kesterite Cu2ZnSnSe4 in I-4, Li substituting for Cu (site 1 of 2), 1 in 8 by HSE -> computed E_LUMO − E_HOMO 1.018 eV
Fe14CoPt in Pm-3m, neutral Fe vacancy (site 2 of 3), 32-atom cell by r²SCAN (remark: doubtful: the result may have an error that comes from the set-up or the analysis) -> average outward displacement of the defect's nearest neighbors -0.038 Å
MgPbSnSe3 in P3m1 by r²SCAN -> computed Eg (direct) 0.570 eV
La6Sb2AsTe3 in P-1, Ba-on-La substitution (BaLa) (next to 2 As, 1 Sb and 3 Te), site fraction 1/18 by HSE -> density of electronic states g(E) within roughly 0.4 eV on either side of the Fermi level 0.330 states/eV per atom
Cs2PdH2 in Pnnm, (001)-oriented surface, 13.6 Å thick film by HISS+SOC -> computed Eg (direct) 2.437 eV
CsMg4P2As in P4/mmm, Si substituting for As, 1 in 4 by HSE -> computed widest DOS gap near the Fermi level EF 1.493 eV, computed E_LUMO − E_HOMO 0.000 eV, M_tot per cell 1 μ_B, maximum spin magnetic moment on a single atom 0.154 μ_B
Mg2Pd8Zn in Cmmm, In-on-Mg substitution (InMg), site fraction 1/6 by HSE -> substitution energy -0.12 eV
MgRuGa in I4mm, (110) surface, 9.0 Å film by MS1 -> E_vac − EF 4.22 eV
NaCl-type MgSe by M06-SX -> computed bandgap energy 3.08 eV [observed: MgSe (zinc blende, F-43m): band gap = 4.05 eV (300 K)]
VNbO4 in I-4m2, Sn-on-Nb substitution (Sn_Nb), with 20% tin by HSE -> M_tot per cell 9 μ_B, maximum spin magnetic moment on a single atom 1.856 μ_B
Zr2TiPd3GeSi2 in Imm2 by SevenNet-l3i5 (machine-learned potential) -> transverse acoustic velocity vT in polycrystalline form 2.216 km/s, elastic-constant Debye temperature TD 281.4 K
CuGe2P3 in Imm2, neutral native P interstitial (P_i), 30-atom simulation cell, with respect to the elemental phases by HSE (remark: doubtful: it includes the strain energy of another functional's geometry) -> E_f 3.29 eV
BaCrS3 in P63/mmc, Yb-on-Ba substitution (YbBa), with 25% ytterbium by GGA-PBEsol (remark: doubtful) -> unit-cell parameter a 6.493 Å, lattice parameter c 5.448 Å, mean distance between the dopant and its 12 nearest neighbours 3.255 Å, lattice volume change on a per-atom basis -3.264 %
PtGeTe in P213, neutral Ge vacancy, 24-atom cell, from the pure elements by SOGGA (remark: doubtful: it includes the strain energy of another functional's geometry) -> E_f 2.83 eV
MgTiO3 in P-1, (100)-oriented surface, 10.0 Å thick film by r2SCAN+rVV10 -> valence band maximum below the vacuum level 5.85 eV
Cd5HgTe6 in P1, Mn substituting for Cd (site 4 of 5), 1 in 10 by MACE-MPA-0 (machine-learned potential) -> substitution energy 0.65 eV
Sc4ZrPd5 in P4/mmm, (110) surface, 4.6 Å film by HSE -> computed bandgap energy 0.00 eV
MgZn2S2Te in Imm2, (100)-oriented surface, 4.0 Å thick film by r²SCAN -> γ_surf 0.32 J m⁻²
Ga8P7As in P3m1, neutral P vacancy (site 6 of 7), 48-atom cell, from the pure elements by MACE-MPA-0 (machine-learned potential) -> E_f 2.83 eV
Cu2CdO4 in I41/a, N-on-O substitution (NO), site fraction 1/16 by r²SCAN -> M_tot per cell 1 μ_B, maximum spin magnetic moment on a single atom 0.656 μ_B
Mg2Pd4Sn3, (001) film, approximately 9 Å in thickness, {0001}-oriented in the parent hexagonal frame, lead in place of the outermost tin by r²SCAN -> E_vac − EF 4.32 eV
Sc6Te3SeS2 in C2/m, (010)-oriented surface, 5.8 Å thick film by HSE12s -> density of electronic states g(E) within roughly 0.2 eV on either side of the Fermi level 0.558 states/eV per atom
Ba2Fe2OSe2F2 in I4/mmm, (100)-oriented surface, 8.2 Å thick film by HSE (remark: doubtful: it includes the strain energy of another functional's geometry) -> γ_surf 0.86 J m⁻²
Y2O2Te in I4/mmm, neutral vacancy on the Te sublattice (VTe), supercell of 25 atoms by DD-RSH-CAM -> computed widest DOS gap near the Fermi level EF 2.178 eV
NiAu5 in C2/m, (100)-oriented surface, 13.1 Å thick film by HSE (remark: doubtful) -> E_vac − EF 5.04 eV
ScTiNi in Pnma, (001)-oriented surface, 14.7 Å thick film by GGA-PBEsol -> E_vac − EF 3.08 eV
LaAlSi2 in P-3m1, (11-20)-oriented surface, 6.2 Å thick film by PET-MAD-S 1.6 (machine-learned potential) -> γ_surf 1.03 J m⁻²
fluorite-type CoSi2, Nb-on-Si substitution (NbSi), site fraction 1/16 by optB88-vdW -> density of electronic states g(E) within roughly 0.4 eV on either side of the Fermi level 0.402 states/eV per atom
Ba2InGaO5 in Ima2 by MACE-MPA-0 (machine-learned potential) -> E_f -2.34 eV per atom
KAgC2 in P4/mmm, neutral vacancy on the Ag sublattice (VAg), supercell of 32 atoms by r²SCAN -> average outward displacement of the defect's nearest neighbors -0.020 Å, maximum host-atom displacement 0.120 Å
Y4RuNi3 in P4/mmm, neutral vacancy on the Ni sublattice (VNi) (site 1 of 2), supercell of 32 atoms by r²SCAN -> density of electronic states g(E) within roughly 0.4 eV on either side of the Fermi level 0.566 states/eV per atom
ordered Ga0.875Al0.125As in Cmm2, Ge-on-As substitution (GeAs) (site 1 of 4), site fraction 1/16 by HSE (remark: doubtful) -> substitution energy 1.75 eV